According to r2SCAN+rVV10, a V_S[0] center in ordered MoS0.5Te1.5 in P3m1 (24-atom cell, from the pure elements) (remark: doubtful: it includes the strain energy of another functional's geometry) has an E_f of 3.72 eV.
According to PBEsol, a neutral Al interstitial in hcp Al in P63/mmc (48-atom cell, from the pure elements) has an E_f of 2.70 eV.
According to PBE+D4, a V_O[0] center (next to 1 Cu) in ordered CuIn0.5Ga0.5O2 in P-3m1 (32-atom cell, from the pure elements) (remark: doubtful: it includes the strain energy of another functional's geometry) has an E_f of 3.44 eV.
According to LAK, an O_i[0] center in alpha-calcium hydride (48-atom cell, H-rich) (remark: doubtful: it includes the strain energy of another functional's geometry) has an E_f of -3.94 eV.
At the LDA level, a Zn_Ge[0] center (site 2 of 2) in ordered Mg0.5Zn0.5GeO3 in R3 (40-atom cell, from the pure elements) (remark: doubtful: it includes the strain energy of another functional's geometry) shows an E_f of 4.14 eV.
According to PBE+D3(BJ), a V_S[0] center (site 3 of 3) in ordered MoS0.75SeTe0.25 in Pm (24-atom cell, from the pure elements) has an E_f of 3.61 eV.
At the SevenNet-l3i5 (machine-learned potential) level, a V_O[0] center (next to 4 Zn) in ordered Mg0.5Zn0.5O in P3m1 (32-atom cell, from the pure elements) shows an E_f of 4.17 eV.
According to r2SCAN, a neutral Ge vacancy (site 5 of 5) in Sn2Si3Ge5 in Cm (30-atom cell, from the pure elements) (remark: doubtful: it includes the strain energy of another functional's geometry) has an E_f of 1.68 eV.
At the SCAN level, a neutral Hf-on-Zr antisite (site 2 of 2) in HfZr3O8 in Pmm2 (24-atom cell, from the pure elements) (remark: doubtful: it includes the strain energy of another functional's geometry) shows an E_f of -0.14 eV.
At the LDA level, a V_Si[0] center (next to 1 Ge, 1 Mo, 4 Si and 4 W) in ordered W0.5Mo0.5Ge0.5Si1.5 in P4mm (24-atom cell, from the pure elements) shows an E_f of 2.95 eV.
At the AM05 level, a V_Ca[0] center (site 2 of 2) in PbCa3F8 in P4/mmm (24-atom cell, from the pure elements) (remark: doubtful: it includes the strain energy of another functional's geometry) shows an E_f of 11.67 eV.
According to LDA, a Sr_Ti[0] center in cubic perovskite strontium titanate (35-atom cell, from the pure elements) (remark: doubtful) has an E_f of 9.72 eV.
According to PBEsol, a V_Al[0] center (site 1 of 2) in ordered In0.2Ga0.4Al0.4As in Cm (30-atom cell, from the pure elements) (remark: doubtful) has an E_f of 3.65 eV.
According to PET-OMat-S (machine-learned potential), a Si_Ge[0] center in Ge2SiN4 in Fd-3m (28-atom cell, from the pure elements) has an E_f of -2.39 eV.
According to MS2, a V_Ge[0] center in ordered Ge0.25Si0.75 in R-3m (32-atom cell, Ge-rich) (remark: doubtful: it includes the strain energy of another functional's geometry) has an E_f of 4.01 eV.
At the PET-OMAD-S (machine-learned potential) level, a C_i[0] center in B27 titanium monosilicide (32-atom cell, Ti-rich) shows an E_f of 1.31 eV.
According to MACE-MPA-0 (machine-learned potential), an O_i[0] center in cesium superoxide in I4/mmm (under -2% of biaxial strain in the (001) plane, 24-atom cell, Cs-rich) has an E_f of 1.76 eV.
According to PET-OMat-S (machine-learned potential), a V_Ru[0] center in Ru2LaSi2 in I4/mmm (25-atom cell, from the pure elements) has an E_f of 2.50 eV.
At the PBE level, a Vac_Lu[0] center in zircon-type lutetium orthovanadate in I41/amd (36-atom cell, from the pure elements) shows an E_f of 14.88 eV.
At the PW91 level, an O_i[0] center in TaPb2ScO6 in Amm2 (30-atom cell, from the pure elements) (remark: doubtful: it includes the strain energy of another functional's geometry) shows an E_f of 0.95 eV.
At the PBE level, a neutral C interstitial in HfTa4C5 in Immm (30-atom cell, from the pure elements) shows an E_f of 4.81 eV.
According to PBEsol, a neutral Zr vacancy in ZrMo2 in I41/amd (under -0.8% of biaxial strain in the (001) plane, 24-atom cell, Zr-rich) has an E_f of 5.60 eV.
At the PBE level, a Mo_Ta[0] center (next to 6 N) in Ta2Mo2CN3 in P3m1 (32-atom cell, from the pure elements) shows an E_f of 0.98 eV.
At the PBE level, a C_N[0] center in CdFeCs2C6N6 in Fm-3m (32-atom cell, from the pure elements) shows an E_f of 3.83 eV.
At the PET-OMAD-S (machine-learned potential) level, a V_N[0] center (next to 6 Ti) in Ti3Hf2CN4 in R-3m (40-atom cell, from the pure elements) shows an E_f of 2.85 eV.
According to vdW-DF, a Se_S[0] center (site 1 of 3) in WNbS3Se in P3m1 (24-atom cell, from the pure elements) (remark: doubtful: it includes the strain energy of another functional's geometry) has an E_f of 0.92 eV.
According to PET-OMAD-S (machine-learned potential), a neutral Bi-on-Au antisite in Au2Bi in Fd-3m (24-atom cell, Bi-rich) has an E_f of 0.66 eV.
At the PBE+D3 level, a V_Al[0] center (site 1 of 2) in ordered In0.6Al0.4P in Cm (30-atom cell, from the pure elements) (remark: doubtful: it includes the strain energy of another functional's geometry) shows an E_f of 4.88 eV.
At the SCAN level, a neutral Si-on-Pt antisite in HfPtSi2 in Pmc21 (32-atom cell, from the pure elements) (remark: doubtful: it includes the strain energy of another functional's geometry) shows an E_f of 2.63 eV.
At the LDA level, a Li_i[0] center in W3NbS8 in Pmm2 (24-atom cell, from the pure elements) (remark: doubtful: it includes the strain energy of another functional's geometry) shows an E_f of -2.05 eV.
According to PET-OMAD-S (machine-learned potential), a C_N[0] center in NbHfCN in R3m (28-atom cell, from the pure elements) has an E_f of 1.56 eV.
At the revPBE level, an As_Ga[0] center (site 2 of 2) in ordered In0.4Ga0.4Al0.2As in R3m (40-atom cell, from the pure elements) (remark: doubtful: it includes the strain energy of another functional's geometry) shows an E_f of 1.79 eV.